Simulation summary

Gd2Te5 [Cmcm], interstitial H by r2SCAN => E_bind (single H interstitial) -1.10 eV, effective volume of one added hydrogen atom 7.6 Å³, change in total magnetic moment of the cell on adding one H atom 0.02 μB